Simulation summary

The Pb(Na) defect in BMgNaO₃ [C2/c, monoclinic] (on 1 of 6 sublattice sites) was studied in DFT (LDA), where its M_tot per cell equals 1 μB and its largest atomic spin magnetic moment equals 0.289 μB.
Within DFT (PBEsol), the neutral V(Br) defect in vacancy-ordered double perovskite Br₆Cs₂Pt (36-atom supercell) is found to have a M_tot per cell of 0.998 μB and a largest atomic spin magnetic moment of 0.424 μB.
Within B3LYP, the Fe(Pd) defect (site 2 of 2) in Pd₃Rb₂Se₄ [Fddd, orthorhombic] (on 1 of 12 sublattice sites) is found to have a M_tot per cell of 2 μB and a largest atomic spin magnetic moment of 2.075 μB.
Within DFT (PBEsol), the neutral V(Mg) defect in Mg₂Si [Fm3̄m, cubic] (24-atom supercell) is found to have a M_tot per cell of 0.000 μB and a largest atomic spin magnetic moment of 0.000 μB.
Within r²SCAN+rVV10, the neutral Gaᵢ defect in Ga₃InN₄ [P6₃mc, hexagonal] (48-atom supercell) is found to have a M_tot per cell of 0.926 μB and a largest atomic spin magnetic moment of 0.101 μB.
Within DFT (PBE), Al substituting for Ge in SnGeO4 [Pmn21] (1 in 4) (remark: doubtful) is found to have a M_tot per cell of 0.122 μB and a largest atomic spin magnetic moment of 0.016 μB.
Within vdW-DF, As substituting for S (next to 3 Ti) in HfTiS4 [P-3m1] (1 in 16) (remark: doubtful) is found to have a M_tot per cell of 0.247 μB and a largest atomic spin magnetic moment of 0.084 μB.
Within PW91, Nb substituting for Ti in Sr3ZrTi2O9 [P-3] (1 in 6) (remark: doubtful) is found to have a M_tot per cell of 0.007 μB and a largest atomic spin magnetic moment of 0.001 μB.
Within DFT (LDA), the Sb(Sn) defect (site 3 of 4) in SSe₃Sn₂ [P2/m, monoclinic] (doped with 12.5% antimony) (remark: doubtful) is found to have a M_tot per cell of 0.326 μB and a largest atomic spin magnetic moment of 0.045 μB.
Sb substituting for Sn in SnSi3 [P3m1] (1 in 9) was studied in DFT (LDA) (remark: doubtful), where its M_tot per cell equals 0.000 μB and its largest atomic spin magnetic moment equals 0.000 μB.
The neutral V(Zn) defect in Mg₂O₃Zn [P3̄m1, trigonal] (24-atom supercell) was studied in DFT (LDA), where its M_tot per cell equals 1.99 μB and its largest atomic spin magnetic moment equals 0.209 μB.
The Sr(K) defect (site 3 of 3) in Br₂Cl₃K₅ [R3̄m, rhombohedral] (doped with 20% strontium) was studied in DFT (PBEsol) (remark: doubtful: the moment doesn't fit the electron count, so bands are partly filled on this k-mesh), where its M_tot per cell equals 0.611 μB and its largest atomic spin magnetic moment equals 0.131 μB.